Simulation summary

With GGA-PBEsol, we obtain for Ge7 Pb5 (space group Cm) (using the Sn₅Ge₇ cell parameters) a ⟨dNN⟩ of 2.677 angstrom and an average distance from the Pb site to its 4 nearest neighbors of 3.076 angstrom.
Calculations on Ni2 Os1 Si1 (space group Fm3̄m) (using the FeNi₂Si cell parameters) with GGA-PBEsol yield a ⟨dNN⟩ of 2.414 angstrom and an average distance from the Os site to its 8 nearest neighbors of 2.414 angstrom.
With GGA-PBEsol, we obtain for NaLaGe2O6 (space group I-42m) (on the lattice of NaLaSn2O6) a ⟨dNN⟩ of 2.142 angstrom and an average distance from the Ge site to its 6 nearest neighbors of 2.026 angstrom.
Calculations on FePtNi (space group P3m1) (+3% biaxial strain in the (0001) plane, other dimensions held) with GGA-PBEsol yield a ⟨dNN⟩ of 2.534 angstrom, a d_min(Pt–first shell) of 2.663 angstrom and a distance from Pt to its farthest first-shell neighbor of 2.720 angstrom.
With GGA-PBE, we obtain for B2 Cs1 Mn2 (space group I4/mmm) (using the CsMn₂P₂ cell parameters) a ⟨dNN⟩ of 2.376 angstrom and an average distance from the B site to its 4 nearest neighbors of 2.017 angstrom.
Calculations on NaLiNb2O6 (space group R3) (+2% uniaxial strain along [0001], other dimensions held) with GGA-PBEsol yield a ⟨dNN⟩ of 1.955 angstrom, a d_min(O–first shell) of 1.882 angstrom and a distance from O to its farthest first-shell neighbor of 2.317 angstrom.
With GGA-PBE, we obtain for Ga1 Li1 Se2 (space group R3m) (applied [11̄00]–[0001] shear of +1.2%) a ⟨dNN⟩ of 2.411 angstrom, a d_min(Ga–first shell) of 2.317 angstrom and a distance from Ga to its farthest first-shell neighbor of 2.583 angstrom.
With GGA-PBEsol, we obtain for Zr6GaAl5 (space group C2/m) (on the lattice of Ti6GaAl5) a ⟨dNN⟩ of 2.786 angstrom and an average distance from the Zr site to its 12 nearest neighbors of 2.808 angstrom.
Calculations on Si3 Sn1 (space group Fmm2) (under biaxial strain of +1.5% in the (010) plane, other dimensions fixed) with GGA-PBEsol yield a ⟨dNN⟩ of 2.437 angstrom, a d_min(Sn–first shell) of 2.578 angstrom and a distance from Sn to its farthest first-shell neighbor of 2.642 angstrom.
With LDA, we obtain for an atomically thin sheet of Ga2 S1 Se1 (strained -0.5% along both in-plane axes) a ⟨dNN⟩ of 2.365 angstrom, a thickness between the outermost atoms of 4.661 angstrom, a d_min(Ga–first shell) of 2.326 angstrom and a distance from Ga to its farthest first-shell neighbor of 2.405 angstrom.
Calculations on a sheet of MoReTe4 with GGA-PBE yield a ⟨dNN⟩ of 2.707 angstrom, a thickness between the outermost atoms of 4.039 angstrom, a unit-cell parameter a of 3.412 angstrom, a b of 6.286 angstrom and an average distance from the Te site to its 3 nearest neighbors of 2.752 angstrom.
Calculations on Ni3Al (space group Pm-3m) (on the lattice of Pt3Al) with GGA-PBEsol yield a ⟨dNN⟩ of 2.736 angstrom and an average distance from the Ni site to its 12 nearest neighbors of 2.736 angstrom.
With GGA-PBEsol, we obtain for Ca2 Ir2 O5 (space group P4/mmm) (using the Sr₂Ir₂O₅ cell parameters) a ⟨dNN⟩ of 2.141 angstrom and an average distance from the Ca site to its 10 nearest neighbors of 2.775 angstrom.
With GGA-PBE, we obtain for hexagonal La₂O₃ (space group P3̄m1) (pressure: 3 GPa) (remark: doubtful) a ⟨dNN⟩ of 2.434 angstrom.
Calculations on an atomically thin sheet of Hf1 Se2 with LDA yield a ⟨dNN⟩ of 2.635 angstrom, a thickness between the outermost atoms of 3.123 angstrom, a unit-cell parameter a of 3.677 angstrom and an average distance from the Se site to its 3 nearest neighbors of 2.635 angstrom.
Calculations on C1 O4 Si1 (space group P2) (under biaxial strain of -3.6% in the (010) plane, other dimensions fixed) with GGA-PBEsol yield a ⟨dNN⟩ of 1.431 angstrom, a d_min(C–first shell) of 1.350 angstrom and a distance from C to its farthest first-shell neighbor of 1.420 angstrom.
With GGA-PBE, we obtain for Mn1 Ni1 (space group P4/mmm) (using the MnPd cell parameters) a ⟨dNN⟩ of 2.717 angstrom and an average distance from the Ni site to its 12 nearest neighbors of 2.759 angstrom.
With GGA-PBEsol, we obtain for AgCo2Sn (space group F-43m) a ⟨dNN⟩ of 2.659 angstrom, a unit-cell parameter a of 6.140 angstrom and an average distance from the Co site to its 8 nearest neighbors of 2.659 angstrom.
Calculations on CdZnSSe (space group P3m1) (on the lattice of MgZnSSe) with LDA yield a ⟨dNN⟩ of 2.371 angstrom and an average distance from the Cd site to its 4 nearest neighbors of 2.500 angstrom.
Calculations on YNi4B (space group P6/mmm) (+3.6% biaxial strain in the (10-10) plane, other dimensions held) with r²SCAN yield a ⟨dNN⟩ of 2.271 angstrom, a d_min(B–first shell) of 2.045 angstrom and a distance from B to its farthest first-shell neighbor of 2.069 angstrom.
Calculations on In2 S1 Te1 (space group Fmmm) (applied [100]–[010] shear of +2.4%) with LDA yield a ⟨dNN⟩ of 2.772 angstrom, a d_min(Te–first shell) of 2.791 angstrom and a distance from Te to its farthest first-shell neighbor of 2.791 angstrom.
Calculations on C2 Cr1 Ta1 (space group R3̄m) (using the TaWC₂ cell parameters) with LDA yield a ⟨dNN⟩ of 2.160 angstrom and an average distance from the Cr site to its 6 nearest neighbors of 2.139 angstrom.
Calculations on an atomically thin sheet of I1 Tl1 (strained +6% along both in-plane axes) with r2SCAN+rVV10 yield a ⟨dNN⟩ of 3.216 angstrom, a thickness between the outermost atoms of 3.310 angstrom, a d_min(Tl–first shell) of 3.216 angstrom and a distance from Tl to its farthest first-shell neighbor of 3.681 angstrom.
With GGA-PBEsol, we obtain for Co2 Ni3 Pd2 Pt1 (space group Pmm2) (applied [001]–[100] shear of +1.5%) a ⟨dNN⟩ of 2.520 angstrom, a d_min(Ni–first shell) of 2.497 angstrom and a distance from Ni to its farthest first-shell neighbor of 2.666 angstrom.
With GGA-PBE, we obtain for Ag2InGaS4 (space group I-4) (+1.8% shear strain between [001] and [100]) a ⟨dNN⟩ of 2.402 angstrom, a d_min(Ga–first shell) of 2.315 angstrom and a distance from Ga to its farthest first-shell neighbor of 2.321 angstrom.
With GGA-PBEsol, we obtain for N1 Ti1 (using the HfN cell parameters) a ⟨dNN⟩ of 2.245 angstrom and an average distance from the Ti site to its 6 nearest neighbors of 2.245 angstrom.
With GGA-PBE, we obtain for As3 Ga2 In1 (space group Cm) (applied [100]–[010] shear of +3%) a ⟨dNN⟩ of 2.522 angstrom, a d_min(Ga–first shell) of 2.467 angstrom and a distance from Ga to its farthest first-shell neighbor of 2.563 angstrom.
With r²SCAN, we obtain for In6GaP5As2 (space group I4mm) (+2.4% biaxial strain in the (001) plane, other dimensions held) a ⟨dNN⟩ of 2.649 angstrom, a d_min(P–first shell) of 2.410 angstrom and a distance from P to its farthest first-shell neighbor of 3.586 angstrom.
Calculations on an atomically thin sheet of Bi2 S3 (strained -2% along both in-plane axes) with r²SCAN yield a ⟨dNN⟩ of 2.765 angstrom, a thickness between the outermost atoms of 6.755 angstrom, a d_min(S–first shell) of 2.713 angstrom and a distance from S to its farthest first-shell neighbor of 2.970 angstrom.
Calculations on Cu1 Re3 Zn4 (space group Im3̄m) (using the Mn₃CuZn₄ cell parameters) with GGA-PBE yield a ⟨dNN⟩ of 2.607 angstrom and an average distance from the Re site to its 8 nearest neighbors of 2.607 angstrom.
With PBE+D3(BJ), we obtain for stibnite (Sb2S3) (space group Pnma) (on the lattice of Sb2Se3) a ⟨dNN⟩ of 2.527 angstrom and an average S-site bond length (first coordination sphere) of 2.605 angstrom.
With GGA-PBEsol, we obtain for Bi1 Cd1 Sb1 Sn1 (space group R3m) (under biaxial strain of +1.5% in the (0001) plane, other dimensions fixed) a ⟨dNN⟩ of 2.847 angstrom, a d_min(Cd–first shell) of 2.778 angstrom and a distance from Cd to its farthest first-shell neighbor of 3.036 angstrom.